* Be4Ge19Sr4 in I-43m, (111) surface: DFT-r2SCAN (remark: may be polar) surface energy 1.0 J/m²
* O14Sr9Tl10 in C2/m: the study of doping limits (r2SCAN+rVV10, against HSE06's band edges) p-type doping limit above the valence-band top 0.50 eV, n-type doping limit below the conduction-band bottom 0.74 eV, lower doping limit 0.50 eV
* Hf2KN3 in P63/mmc: DFT-r2SCAN energy of formation -1.6 eV per atom
* C3Ta2Zr2 in C2/m: DFT-r2SCAN density 10.09 g/cm³, energy above competing phases 7 meV/atom, cohesive energy 8.03 eV/atom, states at Fermi level 0.29 per eV per atom
* Ga2Y in P6/mmm, dilute solid solution of thallium: DFT-r2SCAN heat of solution of Tl on Y's site 1.49 eV, heat of solution of Tl on Y's site at saturation 1.49 eV, change of volume by one atom of Tl on Y's site 9.7 Å³, binding energy of Tl on Y's site with a vacancy 0.21 eV
* Ag2GeO3 in Pbcm: DFT-r2SCAN shear modulus 20 GPa, Young's modulus 54 GPa
* Bi8Mo7Se14S12 in P3: r2SCAN+rVV10 energy of formation -0.7 eV per atom
* InO9V3 in C2/c: DFT-r2SCAN net moment 0.0 μB per atom